compound, case, functional, remark, reaction energy from separated reactants to separated products [eV]
In dangling bond with two P and one O back bonds near the interface between Al2O3 and In-terminated InP(001), "0.5 Å into the InP from interface 1, the upper cation-terminated (001) face of InP against Al2O3, total charge 0, reaction: In• + HCl → In-Cl + H", HISS, one path at one site in one model; not checked against measurements, 0.57